Computed values

PET-MAD-S 1.6+D3(BJ) (machine-learned potential) run on TiSe2 [Fd-3m], (001) surface, 10.0 Å film finished: surface energy = 0.65 J/m^2
r2SCAN run on Ag4MgPd5 [P4/mmm], (101) slab, 12.3 Å film finished: surface energy = 1.48 J/m^2
r2SCAN run on MoNb5Ti2 [I4/mmm], (100) slab, 6.8 Å film finished: surface energy = 2.16 J/m^2
PBEsol run on Pt3RuY4 [P4/mmm], (110) slab, 12.1 Å film finished: surface energy = 1.34 J/m^2
r2SCAN+D3(BJ)-ATM run on Ba2O6SrW [C2/m], (010) slab, 9.0 Å film finished: surface energy = 1.17 J/m^2
SevenNet-l3i5 (machine-learned potential) run on PTeU [I4/mmm], (100) slab, 8.0 Å film finished: surface energy = 0.74 J/m^2
HSE06 run on Ge3Y2 [Immm], (001) slab, 8.3 Å film (remark: doubtful: it includes the strain energy of another functional's geometry) finished: surface energy = 1.81 J/m^2
HSE06 run on calcium tungsten oxide (CaWO4) [P2/c], (010) slab, 11.5 Å film finished: surface energy = 0.35 J/m^2
PBEsol run on hR24-WB3 [R-3m], (10-10) surface, 4.5 Å film finished: surface energy = 3.77 J/m^2
MACE-MPA-0 (machine-learned potential) run on FeGeHf [P4/nmm], (001) slab, 6.2 Å film finished: surface energy = 1.19 J/m^2
r2SCAN run on W5Mo4 [C2/m], (100) surface, 14.1 Å film finished: surface energy = 4.10 J/m^2
r2SCAN+SOC run on Au2Ga2Y [P4/nmm], (100) slab, 4.3 Å film (remark: doubtful: it includes the strain energy of another functional's geometry) finished: surface energy = 1.07 J/m^2
HSE06 run on CaRhSi [P4/nmm], (100) slab, 10.2 Å film (remark: doubtful: it includes the strain energy of another functional's geometry) finished: surface energy = 1.21 J/m^2
PET-MAD-S 1.6 (machine-learned potential) run on AuGaZr [P-6m2], (11-20) slab, 6.5 Å film finished: surface energy = 1.80 J/m^2
HSE12s run on InPt4Sc3 [R-3m], (10-10) slab, 5.3 Å film (remark: doubtful: it includes the strain energy of another functional's geometry) finished: surface energy = 1.37 J/m^2
PET-MAD-S 1.6 (machine-learned potential) run on CdHg2Zn2Se5 [Imm2], (010) surface, 8.3 Å film finished: surface energy = 0.30 J/m^2
PET-OMat-S (machine-learned potential) run on CrNiP [Pnma], (010) surface, 7.0 Å film (remark: not the ground state) finished: surface energy = 1.82 J/m^2
BLYP run on CoPTe [P21/c], (100) slab, 11.5 Å film (remark: doubtful: it includes the strain energy of another functional's geometry) finished: surface energy = -0.04 J/m^2
SevenNet-l3i5 (machine-learned potential) run on Fe2MoPt3 [P4/mmm], (101) slab, 10.5 Å film finished: surface energy = 2.05 J/m^2
PET-OMat-S (machine-learned potential) run on Bi2Mg4N [I4/mmm], (100) slab, 4.3 Å film finished: surface energy = 0.51 J/m^2
BEEF-vdW run on CaNiO3 [R-3c], (11-20) surface, 10.6 Å film (remark: doubtful: it includes the strain energy of another functional's geometry) finished: surface energy = 0.86 J/m^2
PBEsol run on HfWO4 [P4/nmm], (100) surface, 7.1 Å film (remark: doubtful: the cells may differ in a second way, such as a distortion that only some of them made, so their differences needn't come from the stated change) finished: surface energy = 1.12 J/m^2
AM05 run on Ag2CaMg5 [Immm], (100) slab, 5.4 Å film (remark: doubtful: it includes the strain energy of another functional's geometry) finished: surface energy = 0.90 J/m^2
r2SCAN run on CdMgSeTe [R3m], (11-20) slab, 8.8 Å film finished: surface energy = 0.33 J/m^2
PBEsol run on zinc metatitanate (ZnTiO3) [P-1], (110) slab, 11.7 Å film finished: surface energy = 0.98 J/m^2
PBEsol run on tantalum(IV) oxide (TaO2) [P21/c], (001) slab, 7.6 Å film finished: surface energy = 1.29 J/m^2
r2SCAN run on C2MnY [P63/mmc], (11-20) slab, 8.4 Å film (remark: doubtful: it includes the strain energy of another functional's geometry) finished: surface energy = 1.99 J/m^2
GAM run on Al8Ti [I4/mmm], (001) slab, 5.8 Å film (remark: doubtful: it includes the strain energy of another functional's geometry) finished: surface energy = 2.10 J/m^2
SG4 run on AlNbNiRu [F-43m], (110) slab, 6.4 Å film finished: surface energy = 2.19 J/m^2
r2SCAN run on PdRh2 [I4/mmm], (100) slab, 6.7 Å film finished: surface energy = 2.31 J/m^2
vdW-DF-C09 run on KGeF2Cl [P21/m], (010) surface, 5.9 Å film (remark: doubtful: it includes the strain energy of another functional's geometry) finished: surface energy = 0.25 J/m^2
r2SCAN run on ordered Zr0.5Ti0.5B2 [P6/mmm], (11-20) slab, 9.3 Å film finished: surface energy = 3.81 J/m^2